Formula, Space group, Case, Functional, Remark, Result
CsRb2Ag3Bi2, R-3m, -, PBEsol+D3, -, me* 0.22 m₀
D019 MoCo3, -, "Ir-on-Mo substitution (Ir_Mo), sublattice concentration 1/6", AM05, doubtful: it includes the strain energy of another functional's geometry, substitution energy 0.88 eV